Computed values

| compound | space group | case | method | remark | result | expt. |
|---|---|---|---|---|---|---|
| Sc₃Ru₂PdIn₃ | P6̄2m | (101̄0)-oriented surface, d_slab = 6.6 Å | MS-PBEl | - | DOS within ~0.2 eV of EF 0.735 states/eV per atom | - |
| Y₂Ni₂Cu₃ | C2/m | - | r2SCAN+rVV10 | - | DOS within ~0.2 eV of EF 0.533 states/eV per atom | - |
| MAX-phase Ti₂GaC | - | Si dopant on a Ga site, site fraction 1/8 | HSE12s | - | DOS within ~0.4 eV of EF 0.263 states/eV per atom | - |
| Mn₅FeGe₃ | P6₃/mcm | neutral Ge monovacancy, 36-atom supercell, elemental reference states | DFT-PBEsol | - | energy of formation 0.5 eV | - |
| Co₃Cu | R3̄m | (112̄0)-oriented surface, d_slab = 3.7 Å | r2SCAN+rVV10 | - | net magnetic moment μ 1.5 μB per atom | - |
| ZnTeO₃ | Pnma | - | DFT-HSE06 | - | theoretical density 6.491 g/cm³; mean nearest-neighbour (NN) spacing 1.931 Å; cell parameter a 5.994 Å; b-axis lattice constant 7.586 Å; cell length c 5.423 Å; average distance from Zn to its 6 nearest neighbors 2.187 Å | ZnTeO3 (Pbca): density = 5.31 g/cm³ (experimental, not X-ray density) |
| MgLaRh₄ | F4̄3m | neutral antisite Rh on the Mg sublattice, 24-atom supercell, elemental reference states | DFT-PBEsol | - | energy of formation 2.2 eV | - |
| MoSi2-type Cr₂Al | - | Ni dopant on an Al site, 20% Ni-doped | DFT-PBEsol | - | DOS within ~0.4 eV of EF 0.884 states/eV per atom | - |
| CaGa₂SiN₄ | I4̄2m | - | PET-OMat-S (machine-learned potential) | - | isotropic shear modulus μ (Hill approximation) 67.93 GPa; E_VRH 175.5 GPa; c11 273.1 GPa; c12 98.97 GPa; c13 123.9 GPa; c33 129.3 GPa | - |
| Mg₂AuIn | P4/mmm | neutral Mg monovacancy, 32-atom supercell, elemental reference states | DFT-PBEsol | - | energy of formation 1.2 eV | - |
| RuSb | Pnma | (010)-oriented surface, d_slab = 5.7 Å | DFT-PBEsol | - | surface energy per unit area 1.8 J/m² | - |
| Sc2PdCu2 | I4/mmm | - | DFT-PBEsol | - | bulk modulus B 119 GPa | - |
| Rb2ThPbS4 | P2/m | Sn substituting for Pb, 1 in 4 | PET-MAD-S 1.6 (machine-learned potential) | - | substitution energy 0.7 eV | - |
| Zr₁₂C₆AsP₂Se₃ | P6̄2m | - | SevenNet-0 (machine-learned potential) | - | isotropic shear modulus μ (Hill approximation) 75.78 GPa; E_VRH 195.3 GPa; highest Gamma-point phonon wavenumber of the calculated cell 429.2 cm^-1; alloy formation enthalpy from the P6̄m2 parent compounds Zr₄C₂PSe and Zr₄C₂AsSe 2.526 meV per atom; Poisson's ratio (Hill) 0.288; polycrystalline longitudinal sound velocity 6.271 km/s | - |
| HfNbCSn | - | slab model of the (101̄0) surface, approximately 8 Å thick, with Ge on the outermost Sn sites | HISS | - | work function 3.9 eV | - |
| Cd₂Zn₄S₂Te₃Se | C2 | - | r2SCAN+SOC | doubtful: it includes the strain energy of another functional's geometry | ΔEf -0.5 eV atom⁻¹ | - |
| La₂FeZnO₆ | R3̄ | neutral antisite Fe on the Zn sublattice, 40-atom supercell, elemental reference states | WC | doubtful: it includes the strain energy of another functional's geometry | energy of formation -0.2 eV | - |
| NbPtAu | Cmcm | (001)-oriented surface, d_slab = 11.6 Å | SevenNet-l3i5 (machine-learned potential) | - | surface energy per unit area 1.3 J/m² | - |
| Ta5Mo4 | P-3m1 | Mn substituting for Mo (next to 8 Ta), 1 in 16 | r2SCAN+SOC | - | DOS within ~0.4 eV of EF 0.759 states/eV per atom | - |
| Zr6RuSe2 | P-62m | - | DFT-HSE06 | - | ΔEf -0.8 eV atom⁻¹ | - |
| Cu₃InSe₄ | I4̄2m | (100)-oriented surface, d_slab = 11.2 Å | HISS | - | work function 5.6 eV | - |
| Sc₂VRh₅B₂ | P4/mbm | neutral antisite vanadium on the Rh sublattice (14-fold site), cell size N_atoms = 40 | DFT-r2SCAN | doubtful: a label or description may not fit the structure that was computed | avg. 1NN radial relaxation around the defect (+ outward, − inward) -0.005 Å | - |
| C6NH6Br3 | P21/m | - | SevenNet-l3i5+D3(BJ) (machine-learned potential) | - | ΔEf -0.2 eV atom⁻¹ | - |
| HfZrTi₂N₄ | P4mm | (110)-oriented surface, d_slab = 6.6 Å | DFT-r2SCAN | - | DOS within ~0.2 eV of EF 0.345 states/eV per atom | - |
| PbMn₂O₆ | P3̄1m | (112̄0)-oriented surface, d_slab = 7.4 Å | PBEsol+DMFT | not the ground state | calculated energy gap 0.0 eV | - |
| KGeNO | Pca2₁ | (100)-oriented surface, d_slab = 14.4 Å | DFT-HSE06 | - | surface energy per unit area 0.9 J/m² | - |
| Sr₂B₂S₅ | P1 | Ba dopant on a Sr site (8-fold site), site fraction 1/8 | AM05 | doubtful: it includes the strain energy of another functional's geometry | substitution energy -0.1 eV | - |
| Ag₂TeI₆ | P3̄1m | - | rVV10 | doubtful | hole conductivity effective mass (directional harmonic mean) 0.726 m0 | - |
| BaPt₂Al₂ | P4/nmm | - | MACE-MPA-0 (machine-learned potential) | - | cell volume per atom 22 Å³/atom | - |
| Na₂PtS₂ | Immm | - | rev-vdW-DF2 | doubtful: it includes the strain energy of another functional's geometry | ΔEf -0.9 eV atom⁻¹ | - |
| TaAlSi | P3₂12 | (0001)-oriented surface, d_slab = 13.5 Å | WC | doubtful: it includes the strain energy of another functional's geometry | surface energy per unit area 2.2 J/m² | - |
| Y5AuTe4 | - | (001) film, about 9 Å thick (on the ordered crystal's own axes), with Gd for the outermost Y | DFT-r2SCAN | - | calculated energy gap 0.0 eV | - |